formula, case, functional, shortest nonbonded O···H distance between adsorbate O and surface H [Å]
adsorbed Cr(CO)6 on Si(111):H with every surface Si site bearing one H, "coverage 0.87 per nm², intact", r²SCAN+rVV10, 2.79